Relaxed structures from a DFT study of interstitial Cu near the interface of amorphous Al2O3 on amorphous InGaZnO4

They can include metastable forms and reference structures, such as a clean host or a free molecule. Learned potentials proposed many of the starting structures, and made any amorphous part.

A periodic cell (Al52CuGa20In20O158Zn20, charge +1), relaxed in HSE06:
271
Lattice="11 0 0 0 11 0 0 0 25.6374" pbc="T T T"
O 7.57 9.468 0.216
O 0.255 9.907 0.225
Ga 8.307 3.756 0.298
In 2.586 3.951 0.492
O 5.693 7.2 0.646
Zn 6.908 0.231 0.655
Zn 3.533 0.549 0.656
In 9.399 9.074 1.038
Ga 5.684 5.313 1.069
O 8.983 5.329 1.075
In 10.955 6.13 1.134
In 3.573 7.52 1.061
O 1.387 7.711 1.115
O 5.834 3.223 1.177
O 3.833 5.399 1.296
O 3.061 2.204 1.646
O 9.086 2.684 1.608
Zn 10.996 2.887 1.611
O 3.334 9.823 1.597
O 0.389 0.954 1.72
Zn 1.454 9.648 1.811
O 0.93 4.476 2.182
O 5.823 0.293 2.344
O 9.653 7.537 2.51
O 8.798 10.564 2.48
Ga 5.809 2.118 2.578
O 6.372 5.567 2.865
Zn 8.438 5.808 2.919
Ga 10.362 0.293 3.075
O 4.282 7.7 3.079
Ga 2.842 2.016 3.442
Zn 8.854 2.861 3.509
O 0.41 9.728 3.485
In 4.259 9.881 3.477
O 1.05 6.703 3.729
O 7.159 2.074 3.836
O 4.596 2.671 3.901
Ga 10.741 7.983 3.935
Zn 4.989 4.678 3.979
Ga 1.358 4.861 3.972
In 7.355 10.912 4.112
O 2.916 0.36 4.183
O 9.31 4.555 4.249
Zn 2.863 7.118 4.252
In 5.996 7.326 4.297
O 1.636 3.005 4.362
O 6.009 9.383 4.425
O 10.116 1.458 4.481
O 3.217 5.186 4.608
O 7.883 6.906 4.994
Zn 1.594 10.174 5.038
O 2.955 8.82 5.136
Ga 5.696 2.423 5.516
O 8.712 10.087 5.497
O 6.159 4.225 5.555
Zn 0.153 2.953 5.681
O 10.617 8.15 5.732
O 6.523 0.876 5.936
O 0.875 4.912 5.91
In 8.247 5.01 5.929
O 5.076 6.83 6.173
In 2.801 4.09 6.438
In 9.749 0.554 6.461
In 8.634 8.237 6.535
O 4.149 2.403 6.656
Zn 0.287 6.567 6.677
O 0.797 10.752 6.729
In 3.848 8.284 6.934
O 9.748 2.613 7.045
Zn 2.759 0.941 7.098
O 1.526 2.554 7.207
O 9.411 6.317 7.311
O 4.149 10.377 7.302
Zn 5.689 5.38 7.394
O 1.699 7.713 7.609
In 6.36 10.807 7.654
O 7.462 4.464 7.791
O 7.058 8.809 7.794
Ga 0.774 9.322 7.912
O 8.417 0.446 8.124
O 4.01 4.561 8.144
In 8.077 2.571 8.518
Ga 4.386 2.671 8.627
O 6.074 1.9 8.698
O 10.104 9.08 8.696
In 0.227 3.007 8.798
Zn 8.712 5.517 8.953
O 4.207 8.285 9.026
O 3.321 1.109 9.105
Ga 3.882 10.182 9.197
O 5.941 6.042 9.441
O 1.956 9.741 9.353
O 10.966 1.101 9.562
Zn 2.134 7.652 9.588
In 6.299 8.141 9.626
O 9.438 3.79 9.654
O 5.708 10.345 9.78
In 9.37 10.911 9.935
O 1.6 3.922 10.037
Zn 1.668 0.5 10.133
Ga 4.396 5.255 10.124
O 8.28 7.039 10.174
Ga 9.904 7.945 10.231
O 4.374 3.397 10.419
O 0.379 6.923 10.403
Zn 6.152 1.177 10.561
O 8.095 1.484 10.578
O 3.057 6.432 10.715
Ga 2.745 3.049 11.269
Zn 7.033 5.805 11.363
O 9.737 9.437 11.351
In 1.067 5.339 11.591
O 2.135 1.407 11.722
In 9.193 2.742 11.786
O 3.421 9.321 11.824
O 5.186 5.774 11.932
Ga 4.191 7.449 11.932
O 5.923 8.333 11.95
O 5.251 1.157 12.225
O 10.898 3.667 12.316
O 8.137 4.579 12.367
Zn 5.023 10.259 12.434
O 2.644 4.285 12.614
O 10.125 0.988 12.823
Cu 9.265 6.185 12.96
Ga 0.944 1.209 13.089
Ga 9.883 9.177 13.197
O 8.477 7.926 13.346
Ga 2.337 9.087 13.338
Zn 4.256 4.858 13.446
O 3.268 7.328 13.49
O 0.569 8.331 13.462
Ga 5.926 2.027 13.65
O 0.207 5.712 13.611
O 7.788 2.194 13.672
Ga 6.749 8.366 13.725
O 1.623 10.734 13.92
O 5.87 3.841 13.959
Al 7.727 4.05 14.049
O 6.274 10.126 14.041
Al 0.059 3.984 14.116
O 0.975 2.481 14.351
Al 0.588 7.027 14.687
In 9.306 1.124 14.838
O 9.594 10.033 14.774
O 9.406 3.712 14.856
O 7.518 5.581 15.027
O 3.187 9.216 15.099
O 5.779 7.573 15.199
O 5.315 1.438 15.327
O 4.149 5.686 15.345
Al 3.664 7.485 15.305
Al 6.181 10.908 15.627
O 1.984 6.733 15.657
Al 2.027 10.426 15.664
O 3.095 3.401 15.82
Al 5.859 5.692 15.795
O 10.232 7.261 15.76
O 0.686 4.283 15.982
Al 1.429 2.52 16.085
Al 2.472 5.044 16.08
Al 8.634 6.529 16.124
O 7.782 0.38 16.197
Al 9.883 9.003 16.234
O 2.278 1.003 16.313
Al 4.618 2.75 16.394
O 8.194 8.282 16.39
O 0.585 9.627 16.378
O 10.557 1.888 16.513
Al 9.8 3.56 16.693
O 5.781 4.092 16.727
O 5.546 9.74 16.771
Al 6.522 8.217 16.916
O 8.94 5.131 17.199
O 8.085 2.811 17.278
O 6.696 6.378 17.338
O 3.958 7.651 17.283
Al 7.284 4.329 17.624
O 2.789 10.178 17.7
Al 7.881 1.149 17.78
O 2.501 5.221 17.844
Al 4.229 9.293 17.849
O 4.328 1.948 17.92
O 1.562 2.6 18.044
Al 2.668 1.071 18.14
Al 1.064 9.592 18.079
Al 2.746 6.872 18.348
O 10.18 9.101 18.443
O 10.345 3.526 18.497
Al 10.897 1.786 18.601
O 1.392 7.955 18.58
O 6.483 0.519 18.652
O 9.329 0.799 18.723
Al 1.162 4.305 18.667
O 6.7 8.476 18.706
O 0.889 0.208 18.811
O 0.129 5.752 18.898
Al 7.203 6.779 19.148
Al 9.463 5.059 19.203
Al 10.705 7.442 19.248
O 7.463 4.761 19.328
O 8.948 6.85 19.289
Al 5.131 1.515 19.473
O 4.551 9.346 19.638
Al 9.487 10.289 19.613
Al 6.378 9.959 19.796
O 3.358 0.903 19.876
O 3.476 6.726 19.948
O 0.458 1.921 20.417
O 1.889 4.242 20.352
O 5.957 6.391 20.36
O 5.994 2.81 20.454
O 8.007 10.142 20.478
Al 0.972 0.206 20.697
Al 4.85 7.767 20.745
Al 6.154 4.629 20.802
O 2.073 9.772 20.837
O 5.578 0.358 20.881
O 9.759 4.726 20.931
Al 3.76 10.485 20.936
O 0.098 7.498 20.98
O 10.454 10.352 21.041
Al 2.953 5.477 21.071
Al 1.29 2.995 21.473
O 6.201 8.792 21.451
O 4.377 4.573 21.652
Al 6.602 1.671 21.817
Al 0.044 5.799 21.79
Al 1.658 8.183 21.758
O 3.607 8.239 22
O 1.807 6.291 22.136
Al 7.597 9.624 22.119
O 8.264 2.353 22.246
O 7.188 4.857 22.311
Al 8.879 4.208 22.39
O 0.984 0.479 22.508
O 2.679 2.458 22.505
O 0.415 3.974 22.62
O 3.86 10.94 22.745
Al 10.603 10.241 22.844
Al 4.139 3.357 22.919
O 6.998 0.11 22.994
O 9.061 9.08 22.971
O 5.603 2.385 23.127
O 9.782 5.949 23.072
Al 2.453 0.847 23.292
O 0.764 8.866 23.26
O 5.037 6.466 23.608
Al 4.144 7.927 23.629
Al 6.579 5.764 23.715
Al 9.278 7.469 23.75
Al 5.351 10.849 23.716
Al 8.697 1.728 23.861
O 9.989 0.531 24.162
O 9.312 3.549 24.2
O 7.584 7.169 24.187
O 5.361 9.143 24.234
Al 0.102 3.919 24.317
O 4.061 3.473 24.684
O 2.828 8.061 24.762
O 2.129 0.52 24.948
Al 5.714 2.645 25.024
Al 1.038 8.4 24.998
O 6.69 4.618 25.11
O 5.193 0.81 25.219
O 7.501 1.962 25.174
O 1.004 5.118 25.212
O 10.27 7.662 25.212
Al 6.548 8.223 25.18
O 0.57 2.56 25.326
Al 0.423 0.736 25.482

A periodic cell (Al104CuGa40In40O316Zn40, charge +3), relaxed in HSE06:
541
Lattice="11 11 0 -11 11 0 0 0 25.6374" pbc="T T T"
O -3.43 9.471 0.226
O 7.572 9.471 0.212
O 0.259 9.912 0.237
O 0.249 20.905 0.213
Ga -2.693 3.756 0.301
Ga -2.697 14.758 0.305
In 2.586 3.959 0.498
In 2.591 14.952 0.495
O -5.312 7.2 0.635
O 5.694 7.202 0.652
Zn -4.09 11.235 0.663
Zn 6.923 11.238 0.655
Zn 3.547 11.549 0.668
Zn -7.479 11.56 0.66
In -1.599 9.079 1.045
In -1.6 20.074 1.036
Ga -5.315 5.316 1.057
O -2.018 5.329 1.082
In -0.047 6.132 1.145
In -7.431 7.524 1.058
In 3.574 7.522 1.066
O 1.388 7.713 1.127
Ga -5.315 16.316 1.075
O -2.011 16.324 1.089
In -0.041 17.133 1.149
O 1.385 18.717 1.112
O -5.17 14.228 1.176
O 5.84 14.227 1.168
O 3.834 5.401 1.308
O 3.834 16.401 1.296
O -1.916 2.684 1.612
Zn -0.004 2.885 1.612
O -7.674 9.839 1.602
O 3.334 9.819 1.596
O 3.061 13.209 1.647
O -1.92 13.678 1.61
Zn -0.011 13.89 1.613
O 0.387 0.948 1.717
O 0.393 11.961 1.735
O -7.945 13.213 1.654
Zn 1.454 9.649 1.825
Zn -9.554 9.659 1.802
O 0.921 4.477 2.193
O 0.926 15.466 2.194
O 5.819 11.293 2.336
O -5.176 11.3 2.353
O -1.353 7.544 2.519
O -2.205 10.578 2.484
O 8.792 10.571 2.47
O -1.347 18.541 2.513
Ga -5.203 13.125 2.576
Ga 5.804 13.119 2.565
O -4.629 5.575 2.852
Zn -2.562 5.804 2.928
O -4.629 16.571 2.87
Zn -2.56 16.814 2.929
O -6.723 7.717 3.067
O 4.283 7.707 3.085
Ga -0.642 11.302 3.084
Ga 10.355 11.299 3.073
Ga 2.841 13.02 3.442
Zn -2.149 2.868 3.512
O 0.401 9.734 3.498
In -6.755 9.892 3.482
In 4.269 9.89 3.467
Ga -8.164 13.03 3.451
Zn -2.156 13.871 3.506
O 0.404 20.733 3.481
O 1.041 6.71 3.729
O 1.052 17.706 3.718
O -3.852 13.092 3.837
O 7.151 13.079 3.825
Ga -0.267 7.986 3.946
O -6.407 13.689 3.899
O 4.595 13.674 3.885
Ga -0.249 18.986 3.932
Ga 1.343 4.872 3.982
Zn -6.026 15.694 3.977
Zn 4.979 15.685 3.951
Ga 1.352 15.864 3.974
In -3.654 10.921 4.107
In 7.362 10.921 4.108
Zn 2.852 7.129 4.243
O -8.085 11.38 4.206
O 2.916 11.358 4.165
Zn 2.871 18.116 4.25
O -1.702 4.555 4.271
In -5.002 7.337 4.264
In 5.999 7.336 4.291
O -1.684 15.551 4.263
O 1.634 3.02 4.378
O -5.003 9.396 4.439
O 6.013 9.395 4.432
O 1.656 14.001 4.405
O -0.89 1.46 4.481
O -0.882 12.471 4.496
O 3.207 5.203 4.62
O 3.206 16.183 4.578
O -3.127 6.903 4.987
Zn -9.421 10.186 5.032
Zn 1.597 10.194 5.03
O -3.11 17.903 4.979
O -8.066 8.828 5.122
O 2.946 8.831 5.132
O -2.289 10.091 5.489
O 8.73 10.087 5.479
Ga -5.293 13.438 5.499
Ga 5.698 13.423 5.494
O 6.131 15.235 5.536
O -4.837 15.244 5.555
Zn 0.136 2.956 5.68
O -0.398 8.14 5.743
Zn 0.139 13.975 5.699
O -0.376 19.138 5.732
O 0.852 4.924 5.921
In -2.779 5.01 5.946
O -4.442 11.906 5.94
O 6.573 11.905 5.942
O 0.866 15.91 5.904
In -2.75 16.019 5.934
O -5.959 6.843 6.11
O 5.091 6.85 6.172
In 2.779 4.102 6.44
In 2.802 15.046 6.386
In -2.384 8.234 6.52
In -1.251 11.556 6.45
In 9.744 11.55 6.472
In -2.358 19.235 6.5
O 4.142 13.336 6.615
O -6.849 13.422 6.635
Zn 0.234 6.557 6.71
O -10.207 10.749 6.731
O 0.818 10.773 6.74
Zn 0.294 17.563 6.685
In -7.138 8.307 6.904
In 3.839 8.292 6.915
O -1.253 2.597 7.054
Zn 2.75 11.942 7.111
Zn -8.248 11.959 7.061
O -1.243 13.621 7.089
O 1.519 2.559 7.203
O -6.842 10.403 7.266
O 4.158 10.384 7.319
O 1.512 13.569 7.266
Zn 5.613 16.375 7.34
O -1.593 17.315 7.333
O -1.651 6.326 7.363
Zn -5.326 16.37 7.358
O 1.693 7.717 7.61
In -4.634 10.816 7.637
In 6.357 10.827 7.642
O 1.702 18.709 7.625
O 7.057 8.824 7.732
O -3.58 4.399 7.774
O -3.935 8.833 7.793
O -3.546 15.462 7.798
Ga 0.804 9.333 7.911
Ga 0.792 20.325 7.918
O 4.015 4.58 8.134
O 8.417 11.422 8.148
O -2.563 11.451 8.125
O 3.974 15.486 8.078
In 8.07 13.543 8.523
In -2.932 13.565 8.507
Ga -6.608 13.684 8.582
Ga 4.394 13.688 8.597
O -0.878 9.105 8.665
O -4.921 12.899 8.663
O 6.055 12.861 8.723
O -0.868 20.097 8.73
In 0.208 3.017 8.797
In 0.211 14.023 8.832
Zn -2.459 5.494 8.998
O -6.799 8.332 9.003
O 4.176 8.281 9.002
Zn -2.353 16.52 8.971
O -7.679 12.133 9.081
O 3.331 12.133 9.129
O -5.094 6.113 9.223
Ga -7.112 10.228 9.158
Ga 3.88 10.183 9.206
O -9.023 9.764 9.341
O 1.961 9.766 9.383
O 5.948 6.079 9.455
In 6.267 8.15 9.51
O -0.047 1.102 9.56
O -1.59 3.783 9.65
Zn 2.142 7.614 9.573
In -4.694 8.132 9.607
Zn 2.272 18.687 9.57
O -0.054 12.157 9.701
O -1.611 14.768 9.733
O 5.713 10.286 9.807
O -5.299 10.371 9.767
In -1.63 10.891 9.923
O 1.627 3.903 10.006
In 9.372 10.913 9.982
Ga 4.418 5.239 10.141
Ga -1.072 7.91 10.131
Zn -9.342 11.512 10.109
Zn 1.681 11.541 10.144
O -2.723 7.059 10.205
O 1.464 14.907 10.245
O -2.666 18.044 10.18
Ga -1.052 18.955 10.22
Ga 4.681 16.289 10.276
O 0.392 6.896 10.376
O -6.58 14.372 10.377
O 4.417 14.445 10.432
Zn -4.884 12.206 10.529
O 0.482 18.029 10.509
Zn 6.151 12.142 10.58
O -2.93 12.449 10.596
O 8.088 12.462 10.604
O 3.075 6.427 10.723
O 3.2 17.439 10.734
Ga 2.784 3.004 11.213
O -1.28 9.377 11.304
Ga 2.806 14.082 11.283
O -1.324 20.39 11.399
Zn -4.036 17.155 11.454
In 1.092 5.297 11.588
In 1.36 16.541 11.626
O -8.833 12.373 11.705
O 2.205 12.437 11.747
In -1.828 2.788 11.762
O -7.565 9.333 11.829
In -1.845 13.742 11.751
O -5.059 8.459 11.95
O 3.551 9.272 11.896
O 5.149 5.703 11.953
O -5.579 5.899 11.967
Zn -3.448 6.243 11.954
Ga 4.202 7.384 11.996
Ga -6.723 7.509 11.964
O 6.073 8.129 12.072
O -5.719 12.195 12.232
O -0.065 3.596 12.278
O 5.319 12.059 12.277
O -2.881 4.497 12.399
Zn -5.95 10.303 12.382
Zn 5.178 10.153 12.523
O -0.552 15.247 12.459
O -2.937 15.873 12.475
O 2.704 4.21 12.559
O 2.729 15.337 12.64
O -0.858 0.964 12.833
O -0.793 12.214 12.79
Cu -1.441 16.772 12.943
Ga 0.956 1.237 13.068
Ga -1.184 8.883 13.08
Ga 1.033 12.223 13.121
O -2.675 7.717 13.209
Ga -1.067 20.071 13.203
Ga -8.619 9.124 13.344
Ga 2.347 9.072 13.338
O -2.299 18.511 13.344
O 0.577 8.268 13.401
Zn 4.4 15.904 13.419
Zn 4.221 4.806 13.49
O 3.229 7.292 13.528
O 3.312 18.323 13.492
O 0.63 19.352 13.533
O 0.494 5.598 13.611
O -3.154 13.294 13.634
Ga -5.046 13.04 13.66
Ga 5.977 12.985 13.675
O 0.258 16.868 13.736
Ga 6.897 8.179 13.838
Ga -4.271 8.424 13.762
O 7.823 13.153 13.759
O 1.578 10.71 13.935
O -9.351 10.762 13.92
O -5.117 14.845 13.987
O 5.875 14.784 13.994
Al -3.229 4.029 14.06
Al 0.066 3.958 14.063
O 6.445 9.974 14.086
O -4.7 10.183 14.053
Al -3.313 15.114 14.133
O 1.032 13.642 14.232
Al 0.072 15.11 14.3
O 0.995 2.483 14.361
O -1.484 9.943 14.54
Al 0.658 6.954 14.62
O 9.522 9.909 14.75
In -1.692 12.047 14.755
In 9.341 12.056 14.832
O -1.552 3.761 14.857
O -1.613 14.909 14.914
Al 0.626 18.181 14.879
O -3.51 5.558 15.023
O -7.79 9.224 15.099
O 3.143 9.198 15.107
O -3.535 16.611 15.108
O 5.754 7.533 15.25
O -5.227 7.6 15.209
Al -7.271 7.502 15.312
Al 3.631 7.466 15.337
O 5.372 12.36 15.346
O -5.632 12.462 15.348
O 4.189 16.684 15.346
O 4.115 5.665 15.365
O -0.787 7.235 15.569
Al 6.262 10.837 15.645
O 1.964 6.745 15.74
Al -8.962 10.432 15.655
Al 1.988 10.398 15.703
Al -4.801 10.918 15.652
O 2.055 17.756 15.713
O 3.088 3.39 15.83
Al -5.121 5.67 15.839
O 3.137 14.378 15.826
Al -5.194 16.693 15.873
O -0.774 18.253 15.906
Al -2.338 6.478 16.043
Al -1.147 8.964 16.001
Al 1.438 13.555 16.04
O 0.781 15.335 15.984
Al 1.425 2.504 16.099
O 0.682 4.252 16.076
Al 2.44 5.027 16.111
Al 2.565 16.043 16.091
O -3.161 11.344 16.181
O 7.856 11.297 16.243
Al -2.389 17.505 16.214
O -2.783 8.25 16.337
O -8.707 11.994 16.326
O 2.212 12.01 16.275
O -0.491 12.932 16.319
Al -1.175 20.008 16.316
O 0.582 20.6 16.34
O 8.123 8.252 16.357
O 0.46 9.663 16.377
Al -6.401 13.737 16.419
Al 4.662 13.706 16.383
O -0.434 1.859 16.503
Al -1.15 3.567 16.675
Al -1.331 14.492 16.735
O -5.427 9.74 16.78
O 5.525 9.727 16.787
O -5.259 15.088 16.774
O 5.795 15.067 16.759
Al -4.447 8.211 16.929
Al 6.465 8.188 16.963
O -2.047 5.135 17.186
O -4.311 6.385 17.349
O 3.971 7.648 17.297
O -7.008 7.655 17.295
O -2.985 13.784 17.28
O 8.11 13.792 17.251
O -2.112 16.093 17.264
O -4.337 17.358 17.412
Al -3.68 4.301 17.629
O 2.718 10.163 17.63
O -8.207 10.155 17.695
Al -3.773 15.314 17.692
Al 4.178 9.308 17.843
Al -3.103 12.11 17.784
Al 7.902 12.146 17.789
O 2.528 5.201 17.872
Al -6.75 9.297 17.856
O -6.669 12.915 17.932
O 4.304 12.908 17.899
O 2.541 16.215 17.857
O 1.521 13.597 18.024
O 1.566 2.575 18.066
Al 0.968 9.581 18.097
Al 2.634 12.062 18.122
Al 1.069 20.581 18.051
Al -8.334 12.052 18.156
Al 2.761 17.88 18.34
Al 2.739 6.864 18.353
O -0.861 20.098 18.379
O -0.653 3.515 18.503
O -0.698 14.475 18.487
O 1.371 18.936 18.544
Al -0.098 1.78 18.619
O 1.394 7.953 18.565
O -0.785 9.097 18.605
O -4.504 11.5 18.65
O 6.488 11.527 18.644
Al 1.178 15.311 18.645
Al 1.165 4.295 18.665
O -4.244 8.486 18.706
O 6.713 8.476 18.73
O -1.644 11.799 18.724
O 9.339 11.802 18.745
Al -0.085 12.793 18.72
O -10.115 11.182 18.804
O 0.9 11.221 18.832
O 0.107 16.719 18.848
O 0.141 5.749 18.907
Al -3.777 6.771 19.148
Al -1.52 5.05 19.219
Al -1.551 16.035 19.214
Al -3.804 17.782 19.195
Al -0.295 18.412 19.222
O -3.517 4.744 19.328
O -2.04 6.831 19.318
Al -0.289 7.437 19.292
O -2.054 17.838 19.287
O -3.548 15.74 19.384
Al -5.868 12.492 19.487
Al 5.12 12.508 19.459
O -6.427 9.332 19.637
O 4.531 9.353 19.62
Al 9.483 10.28 19.607
Al -1.509 10.302 19.673
Al -4.605 9.944 19.812
Al 6.37 9.965 19.793
O -7.644 11.873 19.885
O 3.34 11.891 19.862
O 3.47 6.726 19.956
O 3.465 17.743 19.951
O -5.045 6.381 20.337
O 1.881 15.25 20.344
O 0.466 1.896 20.425
O 1.887 4.233 20.358
O 5.949 6.388 20.393
O 5.984 13.806 20.441
O 8.003 10.146 20.476
O -2.996 10.183 20.517
O 0.474 12.925 20.463
O -5.012 13.792 20.464
Al 4.837 7.768 20.749
Al -10.019 11.18 20.693
Al 0.992 11.2 20.738
Al -6.137 7.756 20.75
O -8.922 9.744 20.823
Al -4.862 15.616 20.831
Al 6.157 15.622 20.79
O -1.224 4.711 20.945
O 2.072 9.763 20.853
Al -7.234 10.454 20.949
Al 3.759 10.485 20.941
O -5.421 11.34 20.885
O 5.564 11.358 20.868
O -1.227 15.708 20.935
O 0.114 18.467 20.948
O 0.114 7.479 21.015
O -0.535 21.31 21.024
Al 2.952 5.469 21.076
O -0.549 10.4 21.096
Al 2.955 16.482 21.065
O -4.774 8.773 21.447
O 6.189 8.803 21.439
Al 1.292 2.985 21.475
Al 1.313 14.015 21.496
O 4.377 15.575 21.639
O 4.374 4.56 21.658
Al 0.062 5.78 21.817
Al 1.665 8.174 21.785
Al -4.398 12.657 21.83
Al 6.596 12.671 21.811
Al 0.054 16.79 21.801
Al 1.663 19.17 21.751
O 3.609 8.243 22.01
O -7.376 8.252 21.998
Al -3.401 9.622 22.146
Al 7.589 9.625 22.116
O 1.819 17.292 22.143
O 1.827 6.279 22.162
O 8.259 13.351 22.241
O -3.812 4.86 22.301
O -2.736 13.349 22.254
O -3.814 15.851 22.326
Al -2.126 4.204 22.392
Al -2.125 15.208 22.396
O -10.013 11.445 22.502
O 1.007 11.481 22.541
O -8.322 13.441 22.505
O 2.696 13.465 22.511
O 0.435 3.969 22.632
O 0.438 14.993 22.636
O 3.868 10.945 22.748
O -7.14 10.93 22.752
Al -0.4 21.225 22.836
Al -0.389 10.251 22.882
Al -6.869 14.345 22.926
Al 4.151 14.374 22.921
O -1.933 9.082 22.992
O 9.054 9.075 22.963
O -4.011 11.107 23.009
O 6.989 11.11 22.984
O -1.212 5.94 23.088
O -5.401 13.378 23.134
O 5.61 13.398 23.123
O -1.224 16.952 23.063
O 0.754 19.841 23.249
O 0.769 8.868 23.279
Al -8.551 11.834 23.291
Al 2.474 11.859 23.315
O -5.963 6.461 23.59
O 5.034 6.458 23.613
Al -6.851 7.926 23.63
Al 4.144 7.92 23.637
Al -4.417 5.767 23.708
Al -5.655 10.848 23.731
Al 5.353 10.842 23.723
Al -4.422 16.764 23.725
Al -1.714 7.464 23.759
Al -1.725 18.468 23.752
Al -2.297 12.733 23.873
Al 8.7 12.728 23.856
O 9.988 11.527 24.148
O -1.69 3.545 24.197
O -3.414 7.172 24.187
O -5.634 9.14 24.235
O 5.362 9.137 24.236
O -1.006 11.538 24.182
O -1.683 14.553 24.203
O -3.418 18.17 24.19
Al 0.1 3.921 24.324
Al 0.105 14.926 24.33
O -6.943 14.471 24.689
O 4.067 14.48 24.685
O 2.829 8.056 24.77
O 2.828 19.062 24.757
O -8.876 11.521 24.948
Al 1.041 8.4 25.013
O 2.141 11.529 24.968
Al -5.29 13.644 25.029
Al 5.72 13.647 25.019
Al 1.035 19.393 24.993
O -4.305 4.62 25.102
O -4.306 15.624 25.12
O 1.001 5.117 25.224
O -0.729 7.663 25.225
Al -4.445 8.225 25.184
Al 6.55 8.224 25.186
O -5.81 11.811 25.232
O 5.197 11.813 25.216
O -3.5 12.967 25.178
O 7.505 12.959 25.172
O 1.004 16.124 25.226
O -0.734 18.657 25.213
O 0.56 2.557 25.328
O 0.575 13.564 25.334
Al 0.416 0.735 25.476
Al 0.433 11.741 25.497
